Simulation summary

Compound & Case & Method & Remark & Screening function φ(0.6 Å) & Screening function φ(0.7 Å) & Screening function φ(0.8 Å) & Screening function φ(0.9 Å) & Screening function φ(1 Å) & Screening function φ(1.1 Å) \\
\hline
two-atom system of uncharged S and Cd in free space & lowest electronic state found, the interaction energy over the bare nuclei's repulsion & scalar-relativistic r2SCAN & not checked against measurements & 0.0445 & 0.0316 & 0.0215 & 0.0146 & 0.0101 & 0.00706 \\